Calculated properties

Task: estimate the r2SCAN+rVV10 result for one Ar atom in non-crystalline SiO2 of normal mass density from a bond-switching simulation (most favorable site in one cell, center to nearest glass atom 3.12 Å before insertion, shortest contact after insertion 3.16 Å for Ar–O, no thermal motion) (remark: the glass is a bond-switching model).
Answer: largest harmonic wavenumber of the guest species with the host immobilized 100 cm^-1, 2nd highest harmonic vibrational wavenumber of the guest in the rigid glass 80 cm^-1 and harmonic vibrational frequency of the guest's 3rd highest mode with the glass atoms frozen 40 cm^-1

Task: estimate the r2SCAN+rVV10 result for one CO molecule in amorphous porous organosilicate (SiCOH) with a 2:3 molar ratio of methyl groups to silicon (Si27C18O45H54 structural model) (TS geometry at one supercell's bottleneck, centred 3.24 Å from the nearest atom of the empty host, with a closest C–H contact of 2.95 Å) (remark: the glass is a bond-switching model; what the saddle joins is unconfirmed; a lower path may be missing; the top is approximate, as no saddle converged).
Answer: largest harmonic wavenumber of the guest species with the host immobilized 2190 cm^-1, 2nd highest harmonic vibrational wavenumber of the guest in the rigid glass 50 cm^-1, harmonic vibrational frequency of the guest's 3rd highest mode with the glass atoms frozen 40 cm^-1 and 4th highest harmonic normal-mode frequency of the gas species with the glass network fixed 40 cm^-1

Q: What does r2SCAN+rVV10 give for one CH4 molecule in amorphous SiOCN with 11% H (modelled as Si40O40N18C10H14) (at one cell's lowest site, centred 2.76 Å from the nearest atom of the undisturbed glass, closest contact H to H 2.24 Å, at rest) (remark: the glass is a bond-switching model)?
A: The 7th highest harmonic normal-mode frequency of the gas species with the glass network fixed is 1320 cm^-1, the 8th highest harmonic normal-mode frequency of the gas species with the glass network fixed is 1310 cm^-1, the 9th highest harmonic normal-mode frequency of the gas species with the glass network fixed is 1300 cm^-1, the 10th highest harmonic normal-mode frequency of the gas species with the glass network fixed is 190 cm^-1, the 11th highest harmonic normal-mode frequency of the gas species with the glass network fixed is 140 cm^-1 and the 12th highest harmonic normal-mode frequency of the gas species with the glass network fixed is 100 cm^-1.

Task: estimate the r2SCAN+rVV10 result for one CH4 molecule in carbon-bridged OSG (SiCOH) with bridging CH2:O = 1:3 (model Si32C16O48H32) (energetically preferred site in one glass model, centered 2.81 Å from the nearest atom of the unperturbed network, closest approach H–H at 2.49 Å, guest at rest) (remark: the glass is a bond-switching model).
Answer: 7th highest harmonic normal-mode frequency of the gas species with the glass network fixed 1320 cm^-1, 8th highest harmonic normal-mode frequency of the gas species with the glass network fixed 1310 cm^-1, 9th highest harmonic normal-mode frequency of the gas species with the glass network fixed 1310 cm^-1, 10th highest harmonic normal-mode frequency of the gas species with the glass network fixed 210 cm^-1, 11th highest harmonic normal-mode frequency of the gas species with the glass network fixed 160 cm^-1 and 12th highest harmonic normal-mode frequency of the gas species with the glass network fixed 110 cm^-1

Q: What does r2SCAN+rVV10 give for one Kr atom in Si4O5N2 glass (transition state at the bottleneck of one cell, in a ring of 6 Si, 1 N and 5 O atoms, centered 1.96 Å from the nearest atom of the unperturbed glass, shortest contact Kr–O 2.61 Å) (remark: a learned potential made the glass)?
A: The largest harmonic wavenumber of the guest species with the host immobilized is 230 cm^-1 and the 2nd highest harmonic vibrational wavenumber of the guest in the rigid glass is 170 cm^-1.

Task: estimate the r2SCAN+rVV10 result for one N2 molecule in amorphous SiCN:H with a hydrogen content of 21 at.% (simulation cell Si46N32C26H28) (at one cell's bottleneck, in a ring of 9 Si, 4 C and 5 N atoms, centred 1.38 Å from the nearest atom of the undisturbed glass, closest contact N to H 1.92 Å, at the transition state) (remark: the glass is a bond-switching model; for the intact gas, which may also react with the glass).
Answer: largest harmonic wavenumber of the guest species with the host immobilized 2460 cm^-1, 2nd highest harmonic vibrational wavenumber of the guest in the rigid glass 370 cm^-1, harmonic vibrational frequency of the guest's 3rd highest mode with the glass atoms frozen 280 cm^-1, 4th highest harmonic normal-mode frequency of the gas species with the glass network fixed 230 cm^-1 and 5th highest harmonic normal-mode frequency of the gas species with the glass network fixed 190 cm^-1

Q: What does r2SCAN+rVV10 give for one triplet O2 molecule in a-C:H with a hydrogen content of 36 at.% (simulation cell C96H54) (saddle-point configuration in one cell's bottleneck window, ringed by 26 C atoms, centered 1.43 Å from the nearest glass atom before guest insertion, minimum guest–host separation 1.70 Å (O–H)) (remark: the glass is a bond-switching model; the search can miss sites where the gas takes an electron or reacts)?
A: The largest harmonic wavenumber of the guest species with the host immobilized is 1430 cm^-1, the 2nd highest harmonic vibrational wavenumber of the guest in the rigid glass is 400 cm^-1, the harmonic vibrational frequency of the guest's 3rd highest mode with the glass atoms frozen is 320 cm^-1, the 4th highest harmonic normal-mode frequency of the gas species with the glass network fixed is 210 cm^-1 and the 5th highest harmonic normal-mode frequency of the gas species with the glass network fixed is 150 cm^-1.

Task: estimate the r2SCAN+rVV10 result for one CO2 molecule in amorphous hydrogenated silicon nitride (SiN:H) with 20 atomic percent hydrogen (simulation cell Si44N62H26) (most favorable site in one cell, center to nearest glass atom 1.74 Å before insertion, shortest contact after insertion 1.97 Å for O–H, no thermal motion) (remark: the glass is a bond-switching model; for the intact gas, which may also react with the glass).
Answer: largest harmonic wavenumber of the guest species with the host immobilized 2410 cm^-1, 2nd highest harmonic vibrational wavenumber of the guest in the rigid glass 1360 cm^-1, harmonic vibrational frequency of the guest's 3rd highest mode with the glass atoms frozen 590 cm^-1, 4th highest harmonic normal-mode frequency of the gas species with the glass network fixed 570 cm^-1, 5th highest harmonic normal-mode frequency of the gas species with the glass network fixed 240 cm^-1 and 6th highest harmonic normal-mode frequency of the gas species with the glass network fixed 180 cm^-1